With DFT (r2SCAN), we obtain for CuPdCaSi2 [I-4m2, tetragonal] a hyperbolic bandwidth of 0.00 eV and a mean imaginary part of the interband dielectric function from 800 to 2500 nm of 23.
With DFT (r2SCAN), we obtain for YCu2GaAl [Imm2] a hyperbolic bandwidth of 0.00 eV and a mean imaginary part of the interband dielectric function from 800 to 2500 nm of 29.
Calculations on Zn2Mg7Sr3 [R-3m, rhombohedral] with DFT (r2SCAN) yield a hyperbolic bandwidth of 0.00 eV and a mean imaginary part of the interband dielectric function from 800 to 2500 nm of 43.
With DFT (r2SCAN), we obtain for Pd2Mg5Y [Immm, orthorhombic] a hyperbolic bandwidth of 0.00 eV and a mean imaginary part of the interband dielectric function from 800 to 2500 nm of 42.